{"formula": "Fe₃Ge₂Hf₃Pb", "sg": "P6̄2m", "xc": "MS2", "remark": "doubtful: it includes the strain energy of another functional's geometry", "mixing enthalpy with respect to P6̄2m HfFeGe and P6̄2m HfFePb [meV per atom]": 48.26}
{"formula": "Hf3Fe3Pb2Ge", "sg": "P-6", "xc": "MS2", "remark": "doubtful: it includes the strain energy of another functional's geometry", "mixing enthalpy with respect to P6̄2m HfFeGe and P6̄2m HfFePb [meV per atom]": -47.29}